Calculated properties

We ran AM05 on the (110) face of Ag3PdLa4 [No. 123] (13.2 Å film) (remark: doubtful) and found that its average DOS within approximately ±0.2 eV of the Fermi level is 1.047 states/eV per atom.

When the (010) surface of Ba3LaS4 [P2/c] (8.7 Å film) is calculated with vdW-DF2, the average DOS within approximately ±0.2 eV of the Fermi level is 0.436 states/eV per atom.

When the (001) face of Sc2As [No. 129] (22.3 Å film) is calculated with DFT-PBEsol, the average DOS within approximately ±0.2 eV of the Fermi level is 0.879 states/eV per atom.

We ran DFT-PBEsol on the (101) face of MnYGe [No. 129] (10.3 Å film) and found that its average DOS within approximately ±0.2 eV of the Fermi level is 0.816 states/eV per atom, its spin polarization near the Fermi level is -19.41 % and its largest atomic spin magnetic moment is 2.236 μ_B.

When the (110) surface of AgInSn [F-43m] (11.7 Å film) is calculated with DFT-HSE06, the average DOS within approximately ±0.2 eV of the Fermi level is 0.392 states/eV per atom.

We ran DFT-r2SCAN on the (100) face of PtTa4 [No. 87] (7.1 Å film) and found that its average DOS within approximately ±0.2 eV of the Fermi level is 0.799 states/eV per atom.

When the (10-10) surface of YbCd2 [P63/mmc] (10.2 Å film) is calculated with DFT-PBEsol (remark: doubtful), the average DOS within approximately ±0.2 eV of the Fermi level is 1.860 states/eV per atom.

When a (100) film of TiVAl2 (about 8 Å thick ({110} on the underlying tetragonal axes)) is calculated with DFT-r2SCAN, the average DOS within approximately ±0.2 eV of the Fermi level is 0.638 states/eV per atom.